First-principles data

Crystal  Space group  Case  Functional  Remark  Result
delta′-niobium nitride  -  arsenic incorporated on the nitrogen sublattice, sublattice concentration 1/18  rev-vdW-DF2  -  density of states within about 0.4 eV of the Fermi energy 0.243 states/eV per atom
Ir<sub>3</sub>Mn  P6<sub>3</sub>/mmc  -  SCAN+rVV10  not the ground state  density of states within about 0.4 eV of the Fermi energy 0.907 states/eV per atom; spin polarisation near the Fermi level 54.84 %; maximum site-projected spin moment 2.838 μB
Sc3C  R-3m  -  r2SCAN  -  density of states within about 0.4 eV of the Fermi energy 1.078 states/eV per atom
In<sub>5</sub>ZnCa  P4/mmm  yttrium incorporated on the calcium sublattice, sublattice concentration 1/4  rev-vdW-DF2  -  density of states within about 0.4 eV of the Fermi energy 0.410 states/eV per atom
InPd<sub>7</sub>Ge<sub>2</sub>  Fmmm  arsenic incorporated on the germanium sublattice, sublattice concentration 1/6  PBEsol  -  density of states within about 0.4 eV of the Fermi energy 0.324 states/eV per atom
Hf3Ti4N7  I4mm  -  r2SCAN  -  density of states within about 0.4 eV of the Fermi energy 0.392 states/eV per atom
InIr<sub>2</sub>Mg  Fm-3m  -  LDA  -  density of states within about 0.4 eV of the Fermi energy 0.383 states/eV per atom
Rh3Bi2S2  R-3m  -  PBEsol  -  density of states within about 0.4 eV of the Fermi energy 0.502 states/eV per atom
RhIr<sub>2</sub>Cr  I-4m2  neutral iridium vacancy (site 1 of 2), 32 atoms/cell  PBEsol  -  density of states within about 0.4 eV of the Fermi energy 1.004 states/eV per atom; spin polarisation near the Fermi level 18.67 %; maximum site-projected spin moment 1.594 μB
AlIn<sub>4</sub>CuO<sub>8</sub>  F-43m  neutral copper-on-indium antisite defect, 28 atoms/cell  GAM  -  density of states within about 0.4 eV of the Fermi energy 0.284 states/eV per atom; spin polarisation near the Fermi level -66.02 %; net spin magnetization integrated over the cell 2.009 μB; maximum site-projected spin moment 0.461 μB
TiHfSe<sub>3</sub>Te  Pm  -  r2SCAN  -  density of states within about 0.4 eV of the Fermi energy 0.260 states/eV per atom
SrNiO3  R-3m  -  vdW-DF2  -  density of states within about 0.4 eV of the Fermi energy 1.112 states/eV per atom; spin polarisation near the Fermi level -32.31 %; maximum site-projected spin moment 0.346 μB
LiPoSeS  F222  -  TM  -  density of states within about 0.4 eV of the Fermi energy 0.223 states/eV per atom
RuAsO<sub>4</sub>  I4<sub>1</sub>md  -  r2SCAN  -  density of states within about 0.4 eV of the Fermi energy 0.368 states/eV per atom
GaIn<sub>3</sub>Pt<sub>2</sub>Ca<sub>2</sub>  Cm  -  HSE06  -  density of states within about 0.4 eV of the Fermi energy 0.333 states/eV per atom
HfSc<sub>2</sub>N<sub>2</sub>  R-3m  neutral scandium vacancy, 35 atoms/cell  optB88-vdW  -  density of states within about 0.4 eV of the Fermi energy 0.550 states/eV per atom